Simulation summary

When tetragonal Ge2 Ni1 Pd1 Y1 (space group I-4m2) is calculated with DFT (r2SCAN), the avg. Bader charge (Y) is 1.76 e, the avg. Bader charge (Ni) is -0.26 e, the avg. Bader charge (Pd) is -0.75 e and the avg. Bader charge (Ge) is -0.38 e.

We ran DFT (r2SCAN) on NdPtSi (space group I41md) and found that its avg. Bader charge (Nd) is 1.69 e, its avg. Bader charge (Pt) is -1.85 e and its avg. Bader charge (Si) is 0.16 e.

When monoclinic Au1 I4 O12 Tl1 (space group C2) is calculated with DFT (r2SCAN), the avg. Bader charge (Tl) is 0.86 e, the avg. Bader charge (Au) is 1.27 e, the avg. Bader charge (I) is 2.68 e and the avg. Bader charge (O) is -1.07 e.

We ran DFT (r2SCAN) on trigonal B2 Ge1 La3 Rh9 (space group P-3m1) and found that its avg. Bader charge (La) is 1.55 e, its avg. Bader charge (Rh) is -0.52 e, its avg. Bader charge (Ge) is 0.08 e and its avg. Bader charge (B) is -0.02 e.

When K2YPaS4 (space group P2/m) is calculated with r2SCAN+rVV10, the avg. Bader charge (K) is 0.79 e, the avg. Bader charge (Y) is 1.98 e, the avg. Bader charge (Pa) is 2.03 e and the avg. Bader charge (S) is -1.40 e.

When tetragonal Ge3 Ni1 Sr1 (space group I4mm) is calculated with DFT (r2SCAN), the avg. Bader charge (Sr) is 1.37 e, the avg. Bader charge (Ni) is -0.42 e and the avg. Bader charge (Ge) is -0.32 e.

We ran DFT (r2SCAN) on tetragonal Al6 La1 Ni1 (space group P4/mmm) and found that its avg. Bader charge (La) is 1.30 e, its avg. Bader charge (Ni) is -3.18 e and its avg. Bader charge (Al) is 0.41 e.

When orthorhombic F8 H2 Mo1 Na1 (space group Cccm) is calculated with r2SCAN+U, the avg. Bader charge (Na) is 0.93 e, the avg. Bader charge (Mo) is 3.02 e, the avg. Bader charge (H) is 0.76 e and the avg. Bader charge (F) is -0.68 e.

We ran DFT (r2SCAN) on trigonal Ca1 O6 Sb1 Ta1 (space group P-31c) and found that its avg. Bader charge (Ca) is 1.69 e, its avg. Bader charge (Ta) is 3.02 e, its avg. Bader charge (Sb) is 3.07 e and its avg. Bader charge (O) is -1.30 e.

We ran DFT (r2SCAN) on Ta8VGa2 (space group C2/m) and found that its avg. Bader charge (Ta) is 0.15 e, its avg. Bader charge (V) is 0.47 e and its avg. Bader charge (Ga) is -0.85 e.

We ran r2SCAN+rVV10 on C12H8CuN6O7 (space group C2/c) and found that its avg. Bader charge (Cu) is 1.19 e, its avg. Bader charge (C) is 0.39 e, its avg. Bader charge (O) is -0.64 e, its avg. Bader charge (N) is -0.39 e and its avg. Bader charge (H) is 0.12 e.

When monoclinic Br6 Cs1 Hg1 Tl2 (space group Cm) is calculated with r2SCAN+rVV10, the avg. Bader charge (Cs) is 0.87 e, the avg. Bader charge (Tl) is 0.75 e, the avg. Bader charge (Hg) is 0.72 e and the avg. Bader charge (Br) is -0.52 e.

When beta-diarsenic tritelluride is calculated with r2SCAN+rVV10, the avg. Bader charge (As) is 0.20 e and the avg. Bader charge (Te) is -0.13 e.

When Y4ScS5 (space group I4/mmm) is calculated with DFT (r2SCAN), the avg. Bader charge (Y) is 1.73 e, the avg. Bader charge (Sc) is 1.61 e and the avg. Bader charge (S) is -1.71 e.

When BaZn2InSn (space group P4/nmm) is calculated with DFT (r2SCAN), the avg. Bader charge (Ba) is 1.24 e, the avg. Bader charge (Zn) is -0.17 e, the avg. Bader charge (In) is -0.21 e and the avg. Bader charge (Sn) is -0.68 e.

When hexagonal B2 La1 Ni8 Sr1 (space group P6/mmm) is calculated with DFT (r2SCAN), the avg. Bader charge (Sr) is 1.25 e, the avg. Bader charge (La) is 1.42 e, the avg. Bader charge (Ni) is -0.25 e and the avg. Bader charge (B) is -0.33 e.